Relaxed structures from a DFT study of a free-standing (101) film of 6 cation layers cut from tetragonal (P42/nmc) Hf0.5Zr0.5O2; indexed on a 3.6 × 3.6 × 5.2 Å cell, Hf and Zr in alternate planes, with 2 H2O taken up on each face, doped with 2 La for Hf and 1 O vacancy per 45 Å² cell

They can include metastable forms, forms that only their symmetry keeps from distorting, and reference structures, such as a clean host or a free molecule. Many lattices were held, and may come from another functional. Learned potentials proposed many of the starting structures, and made any amorphous part.

A film (8 H, 10 Hf, 2 La, 51 O and 12 Zr atoms), relaxed in r2SCAN+rVV10:
83
Lattice="7.1594 0 0 3.5797 6.2971 0 0 0 34.8" pbc="T T F"
H 1.842 2.396 7.013
H 5.419 2.425 7.021
O 1.844 1.522 7.409
O 5.422 1.539 7.392
H 7.22 0.16 7.65
H 3.611 0.161 7.652
O 3.619 6.267 8.597
O 7.22 6.267 8.599
O 5.415 3.728 9
O 8.997 3.723 9.011
Zr 1.837 1.442 9.414
Zr 5.417 1.434 9.392
Hf 3.626 4.464 9.702
Hf 7.205 4.461 9.701
O 3.631 2.24 10.109
O 7.201 2.24 10.104
O 5.418 5.88 10.471
O 9 5.883 10.48
O 3.633 4.382 11.696
O 7.204 4.381 11.692
O 1.836 1.723 12.012
O 5.416 1.716 12.034
Zr 5.416 5.728 12.53
Zr 8.996 5.743 12.545
Hf 3.626 2.516 12.619
Hf 7.205 2.517 12.63
O 3.618 0.265 13.17
O 7.214 0.271 13.157
O 5.426 3.866 13.476
O 8.991 3.858 13.462
O 3.634 2.397 14.646
O 7.202 2.392 14.664
O 9.001 6.011 14.944
O 5.412 5.977 14.965
Zr 5.416 3.725 15.542
Zr 8.998 3.687 15.513
Hf 3.616 0.528 15.551
Hf 7.216 0.521 15.556
O 7.232 4.57 16.13
O 3.601 4.55 16.153
O 1.86 1.821 16.397
O 5.399 1.802 16.401
O 3.54 0.369 17.624
O 7.3 0.376 17.594
O 8.978 3.872 17.92
O 5.431 4.038 17.861
Zr 5.394 1.617 18.417
Zr 1.839 1.663 18.488
Hf 3.599 4.781 18.528
Hf 7.24 4.786 18.502
O 3.687 2.575 19.009
O 7.125 2.529 19.066
O 9.032 6.024 19.181
O 5.369 6.046 19.473
O 7.444 4.63 20.617
O 1.851 2.199 20.731
O 3.396 4.61 20.684
O 5.356 1.676 20.757
Hf 7.118 2.651 21.295
Hf 3.676 2.657 21.437
Zr 8.959 5.955 21.382
Zr 5.376 5.783 21.507
O 7.275 0.626 21.924
O 3.481 0.532 22.025
O 5.474 3.802 21.996
O 7.419 2.803 23.321
O 9.123 5.588 23.343
O 3.491 2.911 23.392
O 5.1 5.663 23.658
Zr 7.215 0.765 24.215
Zr 5.571 3.668 24.225
La 3.554 0.529 24.632
O 5.533 1.735 24.743
La 9.099 3.795 24.969
O 1.535 1.502 25.339
O 6.944 4.61 25.336
O 10.088 5.914 25.933
O 4.283 3.675 25.971
H 4.203 4.549 26.388
H 6.105 0.226 26.564
H 4.355 2.255 26.85
O 4.234 1.297 27.114
H 3.548 1.285 27.787

A film (8 H, 10 Hf, 2 La, 51 O and 12 Zr atoms), relaxed in r2SCAN+rVV10:
83
Lattice="7.1594 0 0 3.5797 6.2971 0 0 0 34.4" pbc="T T F"
H 1.789 2.335 7
H 5.371 2.35 6.996
O 1.789 1.457 7.389
O 5.373 1.469 7.377
H 3.562 0.091 7.634
H 7.171 0.091 7.636
O 3.576 6.199 8.584
O 7.162 6.199 8.582
O 5.37 3.661 8.989
O 8.947 3.657 8.994
Zr 1.789 1.371 9.393
Zr 5.369 1.372 9.377
Hf 3.579 4.393 9.688
Hf 7.159 4.397 9.688
O 3.581 2.173 10.084
O 7.157 2.172 10.093
O 5.369 5.815 10.465
O 8.947 5.817 10.457
O 3.574 4.314 11.68
O 7.163 4.315 11.682
O 1.791 1.658 12.008
O 5.368 1.655 12.011
Zr 5.37 5.675 12.53
Zr 8.949 5.672 12.513
Hf 3.58 2.451 12.621
Hf 7.159 2.45 12.607
O 3.583 0.203 13.147
O 7.156 0.204 13.149
O 5.364 3.798 13.456
O 8.952 3.802 13.462
O 3.579 2.327 14.649
O 7.158 2.331 14.638
O 5.367 5.95 14.948
O 8.953 5.924 14.951
Hf 7.15 0.471 15.545
Zr 5.374 3.625 15.511
Zr 8.947 3.665 15.516
Hf 3.591 0.457 15.559
O 3.596 4.494 16.141
O 7.146 4.496 16.117
O 1.782 1.757 16.392
O 5.374 1.762 16.406
O 3.648 0.306 17.601
O 7.086 0.312 17.604
O 5.369 3.846 17.903
O 8.951 3.968 17.878
Zr 1.783 1.591 18.411
Zr 5.376 1.607 18.505
Hf 3.607 4.731 18.467
Hf 7.138 4.722 18.542
O 3.526 2.49 19.048
O 7.211 2.5 19.009
O 5.377 5.976 19.196
O 8.92 6.016 19.477
O 3.753 4.587 20.618
O 1.771 1.687 20.729
O 6.954 4.542 20.655
O 5.388 2.177 20.761
Hf 3.505 2.642 21.336
Zr 5.334 5.924 21.3
Hf 7.231 2.609 21.468
Zr 9.012 5.699 21.525
O 3.618 0.543 21.883
O 7.118 0.502 21.947
O 8.977 3.758 22.118
O 3.971 2.717 23.322
O 5.534 5.348 23.271
O 6.866 2.765 23.444
O 8.867 5.896 23.629
Zr 3.484 0.594 24.005
Zr 5.431 3.678 24.671
La 8.953 3.746 24.736
O 1.932 1.478 24.835
La 7.047 0.527 24.921
O 4.717 1.654 25.435
O 6.817 5.281 25.407
O 3.887 4.562 25.482
O 6.949 2.803 26.119
H 7.411 5.392 26.196
H 4.841 1.186 26.285
O 8.968 5.776 26.672
H 6.807 3.039 27.039
H 9.454 5.386 27.404

A film (8 H, 10 Hf, 2 La, 51 O and 12 Zr atoms), relaxed in r2SCAN+rVV10:
83
Lattice="7.1594 0 0 3.5797 6.2971 0 0 0 35" pbc="T T F"
H 1.752 2.333 6.993
H 5.334 2.337 6.988
O 1.754 1.453 7.377
O 5.337 1.458 7.373
H 3.536 0.082 7.625
H 7.131 0.082 7.626
O 3.545 6.19 8.574
O 7.124 6.191 8.573
O 8.915 3.649 8.983
O 5.337 3.651 8.982
Zr 1.756 1.362 9.38
Zr 5.336 1.364 9.374
Hf 3.546 4.385 9.679
Hf 7.126 4.387 9.679
O 3.547 2.164 10.078
O 7.125 2.163 10.085
O 8.913 5.807 10.448
O 5.335 5.806 10.457
O 3.54 4.305 11.672
O 7.129 4.305 11.673
O 1.759 1.646 12.003
O 5.335 1.645 12
Zr 5.338 5.665 12.521
Zr 8.918 5.66 12.506
Hf 3.548 2.442 12.608
Hf 7.127 2.439 12.6
O 3.552 0.191 13.144
O 7.123 0.195 13.136
O 5.332 3.786 13.445
O 8.915 3.79 13.453
O 3.542 2.318 14.636
O 7.124 2.319 14.632
O 5.333 5.936 14.936
O 8.924 5.911 14.942
Hf 3.559 0.446 15.543
Hf 7.119 0.457 15.541
Zr 5.344 3.614 15.498
Zr 8.918 3.65 15.509
O 3.567 4.476 16.138
O 7.116 4.489 16.103
O 1.748 1.741 16.383
O 5.331 1.751 16.392
O 3.61 0.295 17.591
O 7.039 0.298 17.593
O 5.355 3.828 17.894
O 8.913 3.949 17.865
Zr 1.769 1.582 18.404
Zr 5.347 1.59 18.488
Hf 3.585 4.706 18.467
Hf 7.112 4.718 18.525
O 3.506 2.491 19.011
O 7.19 2.473 19.041
O 5.325 5.97 19.181
O 8.876 5.987 19.454
O 6.884 4.534 20.633
O 3.74 4.561 20.616
O 1.79 1.668 20.726
O 5.343 2.107 20.748
Zr 5.32 5.917 21.296
Hf 3.501 2.629 21.379
Hf 7.21 2.591 21.395
Zr 8.987 5.724 21.501
O 7.101 0.511 21.88
O 3.591 0.496 21.963
O 8.916 3.761 22.063
O 3.947 2.818 23.318
O 5.376 5.396 23.311
O 6.829 2.744 23.391
O 8.943 5.886 23.599
Zr 3.478 0.385 24.118
La 8.949 3.68 24.567
Zr 5.43 3.7 24.679
La 7.104 0.579 24.802
O 2.008 1.439 24.936
O 6.989 5.072 25.272
O 4.796 1.573 25.395
O 3.819 4.543 25.582
O 6.84 2.746 26.158
H 4.887 1.476 26.35
H 7.114 3.444 26.758
H 3.409 5.347 26.991
O 10.125 6.163 27.353
H 7.126 0.256 28.012

A film (8 H, 10 Hf, 2 La, 51 O and 12 Zr atoms), relaxed in r2SCAN+rVV10:
83
Lattice="7.1594 0 0 3.5797 6.2971 0 0 0 34.2" pbc="T T F"
H 5.393 2.332 6.994
H 1.814 2.395 6.984
O 1.818 1.504 7.343
O 5.396 1.464 7.404
H 3.645 0.113 7.626
H 7.138 0.113 7.626
O 3.631 6.219 8.571
O 7.157 6.219 8.571
O 5.394 3.671 8.996
O 8.974 3.683 8.967
Zr 1.816 1.386 9.339
Zr 5.396 1.398 9.412
Hf 3.603 4.416 9.677
Hf 7.185 4.416 9.677
O 3.591 2.191 10.084
O 7.198 2.192 10.082
O 8.974 5.83 10.446
O 5.393 5.841 10.452
O 3.601 4.334 11.669
O 7.187 4.334 11.668
O 1.813 1.656 12.013
O 5.394 1.683 11.977
Zr 5.393 5.715 12.512
Zr 8.972 5.674 12.51
Hf 3.596 2.465 12.596
Hf 7.191 2.465 12.598
O 3.619 0.223 13.14
O 7.167 0.221 13.142
O 5.394 3.807 13.42
O 8.972 3.813 13.439
O 3.552 2.339 14.632
O 7.237 2.338 14.634
O 8.971 5.904 14.938
O 5.394 6.012 14.916
Zr 5.394 3.635 15.437
Zr 8.974 3.657 15.514
Hf 3.626 0.467 15.558
Hf 7.158 0.464 15.558
O 3.65 4.537 16.056
O 7.135 4.536 16.061
O 5.394 1.733 16.265
O 1.817 1.762 16.479
O 3.792 0.309 17.682
O 6.997 0.309 17.681
O 5.39 3.75 17.77
O 8.973 4.196 17.78
Zr 5.393 1.699 18.371
Hf 3.654 4.657 18.435
Hf 7.127 4.656 18.427
Zr 1.813 1.484 18.529
O 3.555 2.572 18.929
O 7.232 2.575 18.918
O 5.394 5.789 19.167
O 5.4 1.21 20.441
O 3.271 4.893 20.399
O 7.497 4.887 20.404
O 1.808 1.549 20.598
Zr 5.413 5.842 21.333
La 3.624 2.634 21.57
La 7.158 2.637 21.559
Zr 8.967 5.823 21.764
O 5.385 4.018 22.153
O 0.184 0.299 22.32
O 3.457 0.319 22.293
O 8.978 3.869 22.596
O 5.383 0.056 23.818
O 6.836 2.447 23.931
O 3.933 2.456 23.998
O 5.428 5.778 24.086
Hf 7.295 0.479 24.535
Hf 3.519 0.495 24.64
Zr 8.986 3.638 24.652
Zr 5.41 3.801 24.667
O 1.781 1.697 25.213
O 3.418 4.748 25.195
O 7.382 4.691 25.187
O 6.604 0.909 26.53
O 4.087 0.733 26.596
O 5.493 3.245 26.603
H 5.644 0.613 26.673
H 6.468 1.891 26.678
H 4.713 2.817 26.982
H 3.682 0.119 27.216

A film (8 H, 10 Hf, 2 La, 51 O and 12 Zr atoms), relaxed in r2SCAN+rVV10:
83
Lattice="7.1594 0 0 3.5797 6.2971 0 0 0 34.5" pbc="T T F"
H 1.816 2.357 6.996
H 5.396 2.358 6.992
O 1.82 1.477 7.38
O 5.401 1.478 7.376
H 3.606 0.108 7.628
H 7.189 0.108 7.628
O 3.607 6.214 8.575
O 7.189 6.214 8.576
O 5.401 3.673 8.979
O 8.979 3.672 8.983
Zr 1.822 1.385 9.383
Zr 5.401 1.385 9.378
Hf 3.611 4.409 9.677
Hf 7.19 4.41 9.679
O 3.611 2.188 10.08
O 7.189 2.186 10.085
O 5.398 5.826 10.452
O 8.978 5.827 10.453
O 3.614 4.328 11.671
O 7.187 4.327 11.673
O 1.821 1.666 11.996
O 5.395 1.666 11.998
Zr 5.393 5.674 12.516
Zr 8.976 5.681 12.513
Hf 3.607 2.465 12.603
Hf 7.187 2.46 12.596
O 3.606 0.212 13.14
O 7.185 0.216 13.134
O 8.987 3.808 13.445
O 5.399 3.803 13.455
O 3.61 2.34 14.637
O 7.205 2.341 14.625
O 5.391 5.937 14.929
O 8.978 5.94 14.931
Hf 3.602 0.466 15.508
Hf 7.184 0.478 15.536
Zr 5.395 3.65 15.521
Zr 8.967 3.641 15.503
O 3.597 4.498 16.128
O 7.184 4.501 16.127
O 1.814 1.748 16.383
O 5.437 1.768 16.387
O 3.644 0.334 17.543
O 7.206 0.32 17.593
O 5.391 3.911 17.908
O 8.958 3.852 17.876
Zr 5.376 1.53 18.448
Zr 1.802 1.614 18.437
Hf 3.567 4.733 18.472
Hf 7.18 4.784 18.506
O 7.164 2.448 19.128
O 3.596 2.456 19.089
O 8.962 5.94 19.265
O 5.517 6.069 19.309
O 3.654 4.586 20.551
O 5.358 1.728 20.727
O 7.224 4.543 20.674
O 1.801 2.023 20.926
Zr 7.032 2.631 21.379
Zr 3.664 2.698 21.405
La 5.434 5.929 21.623
La 9.003 5.759 21.698
O 7.144 0.808 22.458
O 5.383 3.624 22.459
O 3.676 0.859 22.761
O 2.75 3.745 22.953
O 7.442 2.967 23.687
O 5.16 5.864 24.198
O 9.248 5.88 24.333
Hf 7.275 1.01 24.494
Zr 5.606 3.885 24.482
Zr 9.052 3.847 24.718
Hf 3.731 0.537 24.888
O 5.334 1.952 24.92
O 2.068 1.836 25.25
O 7.211 4.776 25.423
O 3.802 4.013 25.856
H 3.873 3.221 26.413
O 6.941 0.444 26.632
H 3.572 5.79 26.703
H 5.94 0.539 26.827
O 4.344 0.724 26.88
H 3.914 0.136 27.508

A film (8 H, 10 Hf, 2 La, 51 O and 12 Zr atoms), relaxed in r2SCAN+rVV10:
83
Lattice="7.1594 0 0 3.5797 6.2971 0 0 0 34.4" pbc="T T F"
H 1.829 2.44 7.012
H 5.412 2.447 7.006
O 1.836 1.561 7.398
O 5.415 1.566 7.387
H 3.611 0.191 7.642
H 7.205 0.196 7.642
O 0.039 0.003 8.589
O 3.624 0.002 8.589
O 5.413 3.758 8.995
O 8.99 3.757 8.998
Zr 1.834 1.47 9.4
Zr 5.412 1.47 9.389
Hf 3.622 4.493 9.688
Hf 7.202 4.496 9.696
O 3.624 2.273 10.096
O 7.201 2.271 10.099
O 5.412 5.911 10.467
O 8.987 5.914 10.466
O 3.616 4.414 11.68
O 7.202 4.413 11.692
O 1.835 1.754 12.009
O 5.412 1.751 12.012
Zr 5.411 5.764 12.532
Zr 8.997 5.765 12.527
Hf 7.202 2.542 12.605
Hf 3.625 2.553 12.62
O 3.624 0.308 13.14
O 7.204 0.296 13.16
O 5.387 3.893 13.46
O 9.005 3.888 13.462
O 7.18 2.431 14.625
O 3.627 2.426 14.67
O 5.43 6.026 14.944
O 8.984 6.023 14.941
Hf 3.628 0.553 15.514
Zr 5.425 3.717 15.524
Zr 9.002 3.738 15.519
Hf 7.206 0.562 15.571
O 3.633 4.621 16.084
O 7.213 4.564 16.187
O 5.474 1.829 16.418
O 1.745 1.851 16.39
O 3.578 0.445 17.526
O 7.193 0.383 17.668
O 5.383 3.96 17.858
O 9.055 3.978 17.872
Zr 1.881 1.679 18.443
Zr 5.438 1.668 18.487
Hf 3.651 4.793 18.487
Hf 7.206 4.827 18.465
O 7.249 2.647 19.013
O 3.649 2.548 19.11
O 5.546 6.046 19.296
O 8.762 6.066 19.316
O 3.666 4.848 20.56
O 1.751 1.719 20.765
O 5.629 1.883 20.841
O 6.954 4.589 20.788
Zr 5.318 5.928 21.372
Zr 7.329 2.691 21.493
La 8.925 5.916 21.632
La 3.695 2.726 21.703
O 7.349 0.7 22.514
O 8.972 3.775 22.615
O 3.2 0.311 22.654
O 4.82 4.543 22.948
O 6.876 2.993 23.633
O 4.601 2.027 24.017
O 9.052 5.899 24.371
Hf 6.918 1.057 24.483
Zr 8.573 3.873 24.58
Hf 3.4 0.585 24.712
O 1.738 1.781 24.706
Zr 5.196 3.873 24.749
O 6.919 4.9 25.31
O 4.431 5.869 25.542
O 3.204 3.705 25.826
O 6.265 2.3 26.069
H 3.82 5.398 26.135
H 3.246 2.843 26.305
O 3.875 1.218 26.641
H 5.549 1.869 26.586
H 3.549 0.721 27.394

A film (8 H, 10 Hf, 2 La, 51 O and 12 Zr atoms), relaxed in r2SCAN+rVV10:
83
Lattice="7.1594 0 0 3.5797 6.2971 0 0 0 34.7" pbc="T T F"
H 1.826 2.351 7.013
H 5.348 2.424 7.003
O 1.809 1.488 7.432
O 5.37 1.534 7.363
H 7.221 0.125 7.635
H 3.527 0.159 7.671
O 3.559 6.241 8.58
O 7.193 6.251 8.612
O 5.367 3.717 8.979
O 8.962 3.7 9.018
Zr 1.795 1.43 9.441
Zr 5.378 1.416 9.358
Hf 7.161 4.428 9.678
Hf 3.587 4.455 9.716
O 3.603 2.231 10.099
O 7.15 2.219 10.09
O 5.335 5.854 10.474
O 9.001 5.867 10.475
O 7.164 4.379 11.65
O 3.589 4.346 11.737
O 1.82 1.729 11.969
O 5.349 1.71 12.032
Zr 5.373 5.711 12.528
Zr 8.963 5.732 12.52
Hf 3.582 2.481 12.598
Hf 7.165 2.503 12.646
O 7.176 0.303 13.013
O 3.576 0.261 13.197
O 5.52 3.846 13.484
O 8.818 3.844 13.475
O 3.585 2.611 14.645
O 7.172 2.319 14.69
O 5.146 5.807 15.063
O 9.183 5.81 15.058
Zr 5.322 3.697 15.526
Zr 9.005 3.697 15.515
La 3.584 0.52 15.752
Hf 7.165 0.599 15.779
O 7.167 4.403 16.384
O 1.638 1.83 16.625
O 5.53 1.829 16.625
O 3.584 4.291 16.588
O 7.176 0.306 17.871
O 3.575 0.723 18.25
Zr 1.689 1.481 18.73
Zr 5.465 1.473 18.736
O 2.104 3.442 18.681
O 5.08 3.458 18.703
La 7.179 4.608 18.89
Hf 3.584 4.752 18.927
O 7.154 2.225 19.633
O 9.103 5.92 19.75
O 5.251 5.933 19.797
O 3.543 4.349 20.957
O 5.146 1.732 21.131
O 7.354 4.437 21.195
O 1.877 1.835 21.315
Hf 7.008 2.495 21.78
Zr 8.917 5.72 21.861
Zr 5.313 5.792 21.876
Hf 3.576 2.621 22.124
O 7.115 0.405 22.306
O 3.524 0.246 22.639
O 5.363 3.876 22.656
O 9.339 4.004 23.021
O 7.145 2.579 23.861
O 4.047 2.286 24.081
O 5.144 5.875 24.322
O 9.061 6.157 24.529
Zr 5.409 3.754 24.757
Hf 3.437 0.473 24.935
Zr 8.897 3.819 24.939
Hf 7.201 0.856 25.05
O 7.15 4.695 25.444
O 1.868 1.868 25.48
O 3.6 4.115 25.895
O 6.019 2.271 26.136
H 3.663 4.926 26.516
H 5.269 1.798 26.609
O 4.012 0.849 26.845
O 0.231 0.046 26.914
H 3.344 1.32 27.351
H 6.997 0.434 27.697

A film (8 H, 10 Hf, 2 La, 51 O and 12 Zr atoms), relaxed in r2SCAN+rVV10:
83
Lattice="7.1594 0 0 3.5797 6.2971 0 0 0 34.7" pbc="T T F"
H 5.346 2.332 7.014
H 1.82 2.466 6.997
O 1.792 1.569 7.338
O 5.354 1.484 7.463
H 7.064 0.139 7.644
H 3.678 0.174 7.68
O 3.633 6.252 8.581
O 7.109 6.263 8.614
O 5.364 3.711 9.041
O 8.959 3.739 8.972
Zr 1.788 1.43 9.328
Zr 5.37 1.455 9.477
Hf 7.167 4.445 9.684
Hf 3.578 4.473 9.723
O 3.55 2.247 10.105
O 7.189 2.235 10.094
O 5.322 5.892 10.483
O 8.988 5.868 10.478
O 3.574 4.364 11.744
O 7.163 4.396 11.657
O 5.348 1.756 11.955
O 1.818 1.723 12.071
Zr 8.952 5.723 12.536
Zr 5.362 5.759 12.525
Hf 3.589 2.501 12.608
Hf 7.161 2.522 12.656
O 7.141 0.321 13.022
O 3.599 0.28 13.205
O 5.503 3.862 13.479
O 8.802 3.868 13.497
O 7.144 2.34 14.699
O 3.581 2.631 14.655
O 5.143 5.83 15.06
O 9.179 5.825 15.081
Zr 5.326 3.715 15.52
Zr 9.009 3.719 15.539
La 3.58 0.54 15.76
Hf 7.162 0.62 15.786
O 7.162 4.422 16.393
O 1.633 1.848 16.629
O 5.524 1.85 16.637
O 3.591 4.309 16.596
O 7.174 0.326 17.878
O 3.567 0.743 18.258
Zr 1.682 1.502 18.739
Zr 5.458 1.494 18.742
O 2.093 3.466 18.675
O 5.07 3.476 18.724
La 7.168 4.629 18.898
Hf 3.576 4.772 18.934
O 7.149 2.246 19.64
O 9.096 5.941 19.754
O 5.243 5.954 19.808
O 3.525 4.369 20.964
O 5.142 1.751 21.141
O 7.353 4.456 21.203
O 1.874 1.857 21.323
Hf 7.003 2.516 21.788
Zr 8.919 5.737 21.863
Zr 5.314 5.818 21.887
Hf 3.573 2.642 22.133
O 7.112 0.426 22.317
O 3.523 0.267 22.647
O 5.358 3.899 22.659
O 9.338 4.026 23.033
O 7.14 2.604 23.868
O 4.05 2.306 24.089
O 5.143 5.897 24.327
O 9.06 6.178 24.544
Zr 5.408 3.776 24.763
Hf 3.436 0.496 24.944
Zr 8.895 3.846 24.949
Hf 7.2 0.88 25.056
O 1.868 1.893 25.484
O 7.146 4.718 25.454
O 3.6 4.137 25.904
O 6.02 2.294 26.144
H 3.666 4.949 26.523
H 5.27 1.823 26.618
O 0.238 0.07 26.918
O 4.009 0.872 26.854
H 3.34 1.341 27.36
H 7.009 0.458 27.703

A film (8 H, 10 Hf, 2 La, 51 O and 12 Zr atoms), relaxed in r2SCAN+rVV10:
83
Lattice="7.1594 0 0 3.5797 6.2971 0 0 0 34.7" pbc="T T F"
H 1.878 2.384 7.007
H 5.399 2.514 6.995
O 5.422 1.617 7.337
O 1.861 1.535 7.452
H 0.147 0.189 7.638
H 3.541 0.224 7.675
O 0.008 0.005 8.576
O 3.685 0.016 8.609
O 5.418 3.789 8.969
O 9.013 3.761 9.034
Zr 5.43 1.479 9.328
Zr 1.848 1.504 9.466
Hf 3.639 4.522 9.718
Hf 7.21 4.494 9.679
O 3.665 2.296 10.099
O 7.19 2.285 10.088
O 5.386 5.92 10.473
O 9.052 5.94 10.478
O 3.642 4.414 11.739
O 7.212 4.447 11.652
O 1.869 1.806 11.955
O 5.399 1.775 12.061
Zr 5.424 5.775 12.531
Zr 9.014 5.809 12.52
Hf 3.629 2.551 12.604
Hf 7.215 2.573 12.653
O 7.233 0.372 13.015
O 3.619 0.331 13.2
O 5.573 3.919 13.492
O 8.869 3.915 13.477
O 7.225 2.389 14.696
O 3.634 2.683 14.65
O 5.194 5.878 15.074
O 9.231 5.883 15.06
Zr 5.369 3.77 15.534
Zr 9.052 3.77 15.518
La 3.632 0.592 15.757
Hf 7.213 0.67 15.787
O 7.216 4.475 16.39
O 1.686 1.903 16.632
O 5.577 1.902 16.631
O 3.629 4.364 16.593
O 7.222 0.378 17.879
O 3.622 0.795 18.256
Zr 5.511 1.547 18.743
Zr 1.736 1.555 18.735
O 2.151 3.514 18.691
O 5.127 3.533 18.707
La 7.226 4.681 18.897
Hf 3.63 4.825 18.937
O 7.201 2.298 19.64
O 5.298 6.008 19.805
O 9.149 5.995 19.758
O 3.589 4.423 20.966
O 5.19 1.808 21.137
O 7.399 4.51 21.203
O 1.921 1.909 21.33
Hf 7.053 2.57 21.788
Zr 8.961 5.794 21.869
Zr 5.357 5.868 21.885
Hf 3.621 2.696 22.133
O 7.158 0.479 22.315
O 3.57 0.32 22.647
O 5.409 3.952 22.664
O 9.385 4.081 23.03
O 7.19 2.655 23.869
O 4.092 2.361 24.09
O 5.188 5.951 24.329
O 9.105 6.232 24.539
Zr 5.453 3.83 24.765
Hf 3.482 0.549 24.945
Zr 8.941 3.895 24.947
Hf 7.246 0.932 25.058
O 1.913 1.944 25.488
O 7.194 4.771 25.453
O 3.645 4.19 25.903
O 6.064 2.347 26.144
H 3.708 5.002 26.524
H 5.314 1.875 26.618
O 0.278 0.121 26.921
O 4.056 0.924 26.855
H 3.386 1.392 27.362
H 7.045 0.509 27.705

A film (8 H, 10 Hf, 2 La, 51 O and 12 Zr atoms), relaxed in r2SCAN+rVV10:
83
Lattice="7.1594 0 0 3.5797 6.2971 0 0 0 34.4" pbc="T T F"
H 5.455 2.432 7.048
H 1.813 2.45 6.986
O 5.372 1.547 7.413
O 1.742 1.603 7.431
H 3.701 0.155 7.67
H 7.033 0.16 7.698
O 3.649 0 8.622
O 10.666 6.281 8.647
O 5.43 3.72 9.007
O 8.981 3.796 9.132
Zr 1.819 1.495 9.416
Zr 5.4 1.467 9.427
Hf 3.683 4.475 9.753
Hf 7.173 4.515 9.785
O 3.615 2.284 10.106
O 7.191 2.267 10.173
O 5.376 5.883 10.368
O 8.875 5.974 10.626
O 3.741 4.419 11.763
O 6.987 4.412 11.799
O 1.85 1.645 11.915
O 5.38 2.02 12.135
Zr 5.399 5.848 12.473
Hf 7.266 2.497 12.636
Hf 3.534 2.524 12.677
Zr 8.981 5.722 12.657
O 7.169 0.397 13.142
O 3.62 0.363 13.227
O 8.964 3.738 13.285
O 5.251 4.726 14.093
O 3.854 2.56 14.713
O 6.894 2.557 14.67
O 9.014 5.876 14.824
O 1.84 1.039 15.216
Zr 3.716 0.494 15.61
Hf 7.109 0.538 15.642
La 8.97 3.544 15.669
Zr 5.364 3.656 15.748
O 7.034 4.832 16.285
O 5.365 1.514 16.459
O 3.748 4.964 16.509
O 7.588 1.317 17.489
O 3.35 0.804 17.776
O 5.295 3.646 17.928
O 2.019 3.499 18.122
Zr 5.441 1.616 18.557
La 7.234 4.796 18.76
Hf 3.639 4.513 18.893
Zr 1.824 1.626 18.972
O 9.339 5.983 18.964
O 7.01 2.435 19.648
O 3.825 2.512 19.689
O 5.217 5.858 19.676
O 3.334 4.628 20.968
O 1.812 1.798 21.143
O 7.521 4.539 21.159
O 5.337 1.396 21.386
Hf 7.049 2.524 21.73
Zr 5.276 5.76 21.792
Hf 3.632 2.556 21.904
Zr 8.964 5.709 22.129
O 5.343 3.801 22.396
O 3.372 0.268 22.607
O 7.285 0.451 22.556
O 2.244 3.761 22.999
O 7.128 2.638 23.82
O 4.156 2.166 23.946
O 5.14 5.673 24.322
O 9.024 5.999 24.263
Zr 5.391 3.625 24.679
Hf 3.399 0.374 24.833
Hf 7.213 0.782 24.814
Zr 8.875 3.693 24.899
O 1.848 1.714 25.325
O 7.177 4.639 25.425
O 3.571 3.912 25.852
O 6.06 2.137 26.016
H 3.627 4.8 26.39
H 5.304 1.664 26.487
O 4.035 0.801 26.723
O 3.689 6.189 26.671
H 3.429 1.349 27.229
H 6.804 0.28 27.414
